Calculated properties

(2×1)-reconstructed Ge(100) surface with each dimer capped by one OH and one H and all OH on the same side of the row, band of the Ge-O stretch of O bonded to Ge and Mo (mixed with the Mo-O stretch of O bonded to Ge and Mo; one mode per cell) at the reacting site after the step O-H* + MoO2Cl2 → O-MoO2Cl* + HCl, computational cell 1.3 nm² in area; rev-vdW-DF2 (remark: the product may have lower forms); ω_harm: 439 cm-1
HfZrO4 (space group Pc), La on Hf's site next to interstitial H, polar orthorhombic phase, Hf and Zr in alternate (001) planes, charge +1, spin 1/2, about C1 symmetry, nucleus: Zr with 7 O at 2.02 to 2.30 Å, 4.01 Å from the atom with the most spin; HSE06 hybrid DFT (remark: a lower, rearranged state exists; the isotropic part is numerically unsure by about 3 MHz; the isotropic part lacks core polarization); smallest-magnitude principal value of the ⁹¹Zr hyperfine tensor: -9.08 MHz; intermediate-magnitude principal value of the ⁹¹Zr hyperfine tensor: -9.29 MHz; largest-magnitude principal value of the ⁹¹Zr hyperfine tensor: -25.8 MHz
near-interfacial V_O defect containing 2 added H atoms, a-Al2O3 on a-SiO2, a-Al2O3 side of interface 1, d = 1.2 Å; r2SCAN meta-GGA (remark: one site in one model; the defect moves or rebonds away from this site; a nearby site is lower; a lower state of another sort isn't counted; not checked against measurements); passivation energy gain relative to 2 free H atoms (positive = bound), for the Fermi level at E_C in a-Al2O3: 5.58 eV
m-HfO2, La replacing Hf adjacent to Sc replacing Hf (La_Hf–Sc_Hf), charge -1, spin 1/2, about C1 symmetry, nucleus: La with 7 O at 2.23 to 2.47 Å, part of the defect, 2.35 Å from the atom with the most spin; DD-PBE0 on HSE06 geometries (remark: this charge is never the stable one); atomic spin population (Voronoi partitioning): 0.025 electrons
ordered In0.25Al0.75P (space group #215), Zn in an interstitial position (Zn_i), ordered phase of the alloy; r2SCAN with HSE06 band edges (remark: a lower state may be missing; a charge may not be stable; the host's gap may be too narrow); (2+/+) double donor level above the valence band: 1.76 eV; (2+/+) double donor level below the conduction band: 0.64 eV; (+/0) donor level above the valence band: 1.83 eV; donor ionization energy (+/0): 0.57 eV
substitutionally Cl-doped w-CdSe (P6_3mc), Cl on 6.25% of the Se sites, 1.1×10²¹ cm⁻³, ordered neutral dopants, r2SCAN+rVV10 lattice parameters of the pristine host, spin-orbit coupling neglected; r2SCAN meta-GGA (remark: not checked against measurements); doped-to-undoped band velocity ratio at the Fermi surface, corrected for supercell band folding: 0.98; spectral weight of the unfolded band at the Fermi surface: 89 %; Cl-derived fraction of the band at the Fermi level E_F: 5.0 %; fraction of the band on the replaced host atom prior to doping, at the Fermi surface: 3.4 %
Al2Au (space group #225), vacancy-mediated migration of Be, Al-site substitutional–vacancy pair, vacancy also on the Al site; optB86b-vdW on r2SCAN geometries (remark: not checked against measurements; activation energies built on it missed their lab check); migration energy for three-dimensional diffusion: 1.14 eV; energy of the highest solute–vacancy exchange transition state above the lowest-energy solute–vacancy pair: 1.14 eV
reaction Sc(N(CH3)2)3* → Sc(N(CH3)2)2* + N(CH3)2* on Al/Sc-terminated Al3Sc(111) precovered with 10.3 H per nm², slab area 2.03 × 10⁻¹⁴ cm² per cell; harmonic transition-state theory on optB88-vdW//rev-vdW-DF2 (remark: the same calculation in rev-vdW-DF2 missed its lab check on clean surfaces' barriers; may be too fast, as any rise to the separated fragments isn't counted); log10 of the reactive sticking coefficient at 300 °C, neglecting site blocking by the layer: 0.0
complexation reaction [B(C2H4NO2)(OH)2] + C2H5NO2 → [B(C2H4NO2)(C2H5NO2)(OH)2] in water, ligand, in any protonation state: glycinate; PBE0-D3(BJ)/SMD//B3LYP-D4 with no outer waters (remark: not checked against measurements, and ωB97M-V/SMD's mean absolute error on binding constants is 9.3 log units); log10(K_eq) at T = 25 °C: -5.5
hydrolytic cleavage of the Si–O bond in aqueous Si(OH)3-OH, pure water, 4 explicit water molecules added, associative alternative to the lowest pathway identified; LC-ωPBE-D3(BJ)/SMD//B3LYP-D4 (remark: this method missed its lab check); Gibbs free energy barrier at 25 °C (largest rise from the reactants or any preceding minimum): 86.6 kJ mol⁻¹
aqueous conversion of [VO(C6H4O2)(OH)2(H2O)]⁻ (distorted octahedral, singlet, ligand bound by 2 phenolic O) to [VO2(C6H5O2)(OH)]⁻ (tetrahedral, singlet, ligand bound by 1 phenolic O, protonated at phenolic O), balanced by liquid water; ligand, in any protonation state: catecholate; ωB97M-V/SMD//B3LYP-D4 with no outer waters (remark: not checked against measurements); Gibbs energy change under standard-state conditions at 25 °C: -20.5 kJ mol⁻¹
short-circuited MoSi2(110)/wurtzite Al0.86Sc0.14N(0001)/MoSi2(110) capacitor, 8 cation planes thick, ordered alloy with zigzag chains of the rarer cation, tetragonal MoSi2 strained to fit the film, abrupt single-domain model; TASK on r2SCAN+rVV10 geometries (remark: not checked against measurements; the electrode is strained by up to 7.5%; an electrode reconstructed); E_z in the film (+z along the out-of-plane polarization): 1.7 MV/cm